Simulation summary

* CuFe2O2F4 (P42/mnm): DFT (r2SCAN) density 4.80 g/cm^3, energy relative to competing phases 49 meV per atom, cohesive energy of the solid 4.48 eV per atom
* γ-H2O4U: r²SCAN+rVV10 density 5.75 g/cm^3, energy relative to competing phases 13 meV per atom, cohesive energy of the solid 5.46 eV per atom; vs experimental value: H2O4U (β, Pbca): density = 5.73 g/cm³
* CsCl-type EuSe: r²SCAN+rVV10 density 7.53 g/cm^3, energy relative to competing phases 287 meV per atom, cohesive energy of the solid 4.62 eV per atom, total DOS at the Fermi energy 0.24 per eV per atom; vs experimental value: EuSe (Fm-3m): cohesive energy = 861.8 kJ/mol (atomisation enthalpy at 298.15 K, weighted average of three measurements, Knudsen effusion mass spectrometry); EuSe (phase not stated): density = 6.45 g/cm³ (298 K, cubic crystals)
* Al2AuGa4Pt2 (#164): DFT (r2SCAN) density 9.55 g/cm^3, energy relative to competing phases -1 meV per atom, cohesive energy of the solid 4.32 eV per atom, total DOS at the Fermi energy 0.34 per eV per atom